DFT results

Cd8S2Te3Se3 [#1] by Stillinger-Weber (force field) -> bulk modulus 50 GPa
Ca2SrTe2Se [#12] by DFT-PBEsol (remark: doubtful: it relaxed to a cell whose proportions differ from the given one's by over 8%) -> bulk modulus 42 GPa
GaCa4P [#123] by DFT-PBEsol -> bulk modulus 37 GPa
Cu3AsSe4 [P-43m] by DFT (LDA) -> bulk modulus 78 GPa
Zr4In2BN [P-3m1] by DFT-PBEsol -> bulk modulus 121 GPa
Mg2Cd2SeTe3 [Fmm2] by DFT-PBEsol -> bulk modulus 41 GPa
NiRh2Hf [#123] by SevenNet-l3i5 (machine-learned potential) -> bulk modulus 189 GPa
Cs2PdH6 [Fm-3m] by DFT-PBEsol -> bulk modulus 13 GPa